Simulation summary

| Crystal | System | Functional | Remark | Initial-state O 1s binding energy relative to the average for oxygen in the defect-free film [eV] | Initial-state contribution to the O 1s binding energy shift, referenced to the same atom with no defect present [eV] |
|---|---|---|---|---|---|
| amorphous Ga-Zn-O with Ga:Zn = 2:1 | O atom (bonded to 1 Ga and 3 Zn; 2.86 Å from the defect) at interstitial H (charge -1; as H on metal; nearest metals Zn at 1.6 Å, Ga at 1.8 Å, Ga at 2.9 Å, Zn at 3.1 Å and Zn at 3.2 Å) | r2SCAN | not checked against measurements; a learned potential made the glass; usually not the lowest form at this charge; without the cell's charged background, about 0.2 eV higher per unit of positive charge; with the core hole its sign may differ | 0.21 | 0.08 |
| amorphous In-Ga oxide (In:Ga = 1:5) | O atom (bonded to 3 Ga; 2.84 Å from the defect) at an O vacancy holding two H (charge +2; as one H on metal and a hydroxyl; the missing O was bonded to 3 Ga; nearest metals Ga at 1.8 Å, Ga at 2.1 Å, Ga at 2.1 Å, Ga at 3.1 Å and Ga at 3.6 Å) | r2SCAN | not checked against measurements; a learned potential made the glass; without the cell's charged background, about 0.2 eV higher per unit of positive charge; with the core hole its sign may differ | 0.08 | 0.22 |
| amorphous In-Zn-O with In:Zn = 1:2 | O atom (bonded to 1 In and 3 Zn; 3.53 Å from the defect) (the lower in shift of 2 such) at an O vacancy holding one H (charge +1; as H on metal; the missing O was bonded to 4 Zn; nearest metals Zn at 1.9 Å, Zn at 1.9 Å, Zn at 2.4 Å, Zn at 3.1 Å and Zn at 3.2 Å) | r2SCAN | not checked against measurements; a learned potential made the glass; without the cell's charged background, about 0.2 eV higher per unit of positive charge; with the core hole its sign may differ | -0.25 | 0.12 |
| amorphous In-Zn-O with In:Zn = 2:1 | O atom (bonded to 2 In and 1 Zn; 3.30 Å from the defect) at an O vacancy (charge 0; the missing O was bonded to 3 In and 1 Zn; nearest metals In at 1.6 Å, In at 2.1 Å, In at 2.4 Å, Zn at 2.7 Å and In at 3.7 Å) | r2SCAN | not checked against measurements; a learned potential made the glass; it may ionize in a larger cell; with the core hole its sign may differ | -0.21 | -0.23 |
| amorphous Ga-Zn-O with Ga:Zn = 5:1 | O atom (bonded to 2 Ga and 1 Zn; 2.92 Å from the defect) at an O vacancy holding one H (charge +1; as H on metal; the missing O was bonded to 3 Ga; nearest metals Ga at 1.7 Å, Ga at 2.7 Å, Ga at 2.8 Å, Ga at 3.1 Å and Ga at 3.4 Å) | r2SCAN | not checked against measurements; a learned potential made the glass; without the cell's charged background, about 0.2 eV higher per unit of positive charge; with the core hole its sign may differ | -0.01 | -0.25 |
| amorphous In-Ga-Zn-O (In:Ga:Zn = 1:1:4) | O atom (bonded to 2 In and 2 Zn; 3.92 Å from the defect) at interstitial H (charge +1; as a hydroxyl; nearest metals Zn at 2.4 Å, Zn at 2.5 Å, Zn at 2.5 Å, Zn at 2.7 Å and In at 3.2 Å) | r2SCAN | not checked against measurements; a learned potential made the glass; without the cell's charged background, about 0.2 eV higher per unit of positive charge; with the core hole its sign may differ | 0.13 | 0.07 |
| amorphous In-Ga-O with In:Ga = 1:2 | O atom (bonded to 3 Ga; 3.34 Å from the defect) at an O vacancy holding one H (charge +1; as H on metal; the missing O was bonded to 1 In and 3 Ga; nearest metals Ga at 1.9 Å, Ga at 1.9 Å, Ga at 2.2 Å, In at 2.3 Å and Ga at 3.4 Å) | r2SCAN | not checked against measurements; a learned potential made the glass; without the cell's charged background, about 0.2 eV higher per unit of positive charge; with the core hole its sign may differ | -0.60 | 0.20 |
| amorphous In-Ga-O with In:Ga = 1:1 | O atom (bonded to 2 In and 1 Ga; 3.88 Å from the defect) at an O vacancy (charge 0; the missing O was bonded to 3 Ga; nearest metals Ga at 1.4 Å, Ga at 1.9 Å, Ga at 2.3 Å, In at 3.4 Å and Ga at 3.7 Å) | r2SCAN | not checked against measurements; a learned potential made the glass; with the core hole its sign may differ | -0.44 | 0.02 |